Calculations on a (110)-oriented Pd2Ag2Al surface (space group I4/mmm, No. 139) (4.1 Å film) with r2SCAN+SOC yield a surface energy of 1.3 J/m2.
Calculations on a (110)-oriented YScIn2N4 surface (space group P4mm, No. 99) (4.7 Å film) with HSE yield a surface energy of 0.9 J/m2.
Calculations on a (110)-oriented HfPt2Au surface (space group P4/mmm, No. 123) (12.2 Å film) with GGA-PBEsol yield a surface energy of 1.5 J/m2.
Calculations on the (0001) surface of Ru2Co (space group P-3m1) (18.9 Å film) with optB88-vdW (remark: doubtful: it includes the strain energy of another functional's geometry) yield a surface energy of 2.6 J/m2.
Calculations on a (010)-oriented HfTi2SiO8 surface (space group Cmm2, No. 35) (9.7 Å film) with GGA-PBEsol yield a surface energy of 1.0 J/m2.
Calculations on the (10-11) surface of In6Al7 (space group R-3m) (14.3 Å film) with GGA-PBEsol yield a surface energy of 0.7 J/m2.
With r2SCAN+SOC, we obtain for the (11-20) surface of HfZrAsP (space group P-3m1) (9.2 Å film) (remark: doubtful: it includes the strain energy of another functional's geometry) a surface energy of 1.8 J/m2.
Calculations on a (010)-oriented Pt4NiGa surface (space group Cmmm, No. 65) (11.1 Å film) with GGA-PBEsol yield a surface energy of 1.9 J/m2.
Calculations on a (110)-oriented Heusler HoAu2In surface (4.9 Å film) with GGA-PBEsol yield a surface energy of 0.9 J/m2.
Calculations on a (100)-oriented NdCoSi3 surface (space group I4mm, No. 107) (6.1 Å film) with GGA-PBEsol yield a surface energy of 1.6 J/m2.
With HSE, we obtain for a (010)-oriented Pt3S2Se2Te2 surface (space group Cm, No. 8) (7.7 Å film) (remark: doubtful: it includes the strain energy of another functional's geometry) a surface energy of 0.9 J/m2.
Calculations on the (010) surface of Li2NbO3 (space group C2/m) (4.4 Å film) with BEEF-vdW (remark: doubtful: it includes the strain energy of another functional's geometry) yield a surface energy of 1.6 J/m2.
With r²SCAN, we obtain for a (110)-oriented ScRhCoIn surface (space group F-43m, No. 216) (8.8 Å film) a surface energy of 1.7 J/m2.
Calculations on the (11-20) surface of InGa3AsSb3 (space group R3m) (10.8 Å film) with GGA-PBEsol yield a surface energy of 0.5 J/m2.
Calculations on a (110)-oriented Co2Pd3Ni4 surface (space group C2/m, No. 12) (10.2 Å film) with r2SCAN+rVV10 (remark: doubtful: it includes the strain energy of another functional's geometry) yield a surface energy of 2.5 J/m2.
With r²SCAN, we obtain for a (010)-oriented PbSn5Se6 surface (space group C2/m, No. 12) (19.0 Å film) a surface energy of 0.3 J/m2.
With HSE, we obtain for the (100) surface of Ca2Au2Zn (space group P4/mbm) (3.7 Å film) (remark: doubtful: it includes the strain energy of another functional's geometry) a surface energy of 0.7 J/m2.
With PET-OMAD-S (machine-learned potential), we obtain for a (110)-oriented Pt3Ag7 surface (space group Pmm2, No. 25) (4.6 Å film) a surface energy of 1.2 J/m2.
With optPBE-vdW, we obtain for the (010) surface of PbSnS3 (space group Pnma) (3.9 Å film) (remark: doubtful: it includes the strain energy of another functional's geometry) a surface energy of 0.3 J/m2.
With r2SCAN+rVV10, we obtain for the (11-20) surface of SrNiGe2 (space group R-3m) (6.0 Å film) a surface energy of 1.1 J/m2.
With MACE-MPA-0 (machine-learned potential), we obtain for a (110)-oriented VCrFe2 surface (space group F-43m, No. 216) (6.0 Å film) a surface energy of 2.7 J/m2.
With MACE-MPA-0+D3(BJ) (machine-learned potential), we obtain for a (11-20)-oriented 2H-BaNiO3 surface (11.2 Å film) a surface energy of 1.2 J/m2.
Calculations on the (110) surface of TiNb2Cu (space group P4mm) (4.6 Å film) with r²SCAN yield a surface energy of 2.1 J/m2.
With r²SCAN, we obtain for a (10-10)-oriented Hf2Mn3Ga surface (space group P63/mmc, No. 194) (4.2 Å film) a surface energy of 1.8 J/m2.